Hg4As3P5 [P1], temperature: 300 by derived from AMSET without the carriers' screening of phonons (r2SCAN's bands fitted to HSE06's, with spin-orbit coupling), and from the phonons' Boltzmann equation (r2SCAN+rVV10) => peak figure of merit with holes at 600 K for the lattice scaled from 300 K 1.70